Simulation summary

crystal  symmetry  theory  E_form [eV/atom]  experiment
NiSe  P4/nmm, #129  LDA  -0.20  NiSe (phase not stated): formation enthalpy -14.1 kcal/mol (298 K)
AlGaP2  Pmc21, #26  PBEsol  -0.48  -